Computed values

With HSE06 + SOC, we obtain for free carriers (electrons) in dolomite-type SrSn(BO3)2 a Seebeck coefficient at 900 K and a carrier concentration of 1e+18 cm⁻³ of -593 uV/K, a Seebeck coefficient at 900 K and a carrier concentration of 1e+19 cm⁻³ of -396 uV/K, a Seebeck coefficient at 900 K and a carrier concentration of 1e+20 cm⁻³ of -209 uV/K and a Seebeck coefficient at 900 K and a carrier concentration of 1e+21 cm⁻³ of -76 uV/K.
With DFT (r2SCAN), we obtain for hexagonal Y2O2S in P-3m1, #164 a high-frequency dielectric constant of 4.73, an ionic part of the relative permittivity of 8.51, an index of refraction (n) of 2.18, a birefringence of 0.014, a below-bandgap Fresnel reflectance of 0.137 and a high-frequency polarizability α_∞ of 10.9 Å³ per formula unit. When it is measured, the refractive index is 2.16.
With HSE06 + SOC, we obtain for free carriers (electrons) in alpha-ThSi2-type SrSi2 a (PF/τ)_max (300 K) of 0.32 ×10¹⁰ W/(m K² s), a (PF/τ)_max (600 K) of 0.40 ×10¹⁰ W/(m K² s) and a (PF/τ)_max (900 K) of 0.45 ×10¹⁰ W/(m K² s).
With HSE06 + SOC, we obtain for p-type conduction in tetragonal BaZrO3 in I4/mcm, #140 a (PF/τ)_max (300 K) of 35 ×10¹⁰ W/(m K² s), a (PF/τ)_max (600 K) of 67 ×10¹⁰ W/(m K² s) and a (PF/τ)_max (900 K) of 87 ×10¹⁰ W/(m K² s).
Calculations on p-type conduction in monoclinic SnTe2S6 in C2/m, #12 with HSE06 + SOC yield a Seebeck coefficient at 600 K and a carrier concentration of 1e+18 cm⁻³ of 723 uV/K, a Seebeck coefficient at 600 K and a carrier concentration of 1e+19 cm⁻³ of 524 uV/K, a Seebeck coefficient at 600 K and a carrier concentration of 1e+20 cm⁻³ of 326 uV/K and a Seebeck coefficient at 600 K and a carrier concentration of 1e+21 cm⁻³ of 134 uV/K.
Calculations on orthorhombic Ba2PO3N in Pnma, #62 with DFT (r2SCAN) yield a centroid of the Ba-projected phonon DOS of 100 cm⁻¹, a centroid of the P-projected phonon DOS of 599 cm⁻¹, a centroid of the O-projected phonon DOS of 434 cm⁻¹ and a centroid of the N-projected phonon DOS of 520 cm⁻¹.
Calculations on KLiSi2O5 in P21 with DFT (r2SCAN) (remark: signs depend on the cell's orientation) yield a Pockels coefficient r41 of 0.15 pm/V and a Pockels coefficient r43 of 0.12 pm/V.
Calculations on trigonal MgPdF6 in P-31c, #163 with DFT (r2SCAN) yield a Froehlich coupling parameter of the electron polaron of 4.85, a polaronic binding energy of a conduction electron of 322 meV and an average longitudinal optical (LO) phonon energy of 62 meV.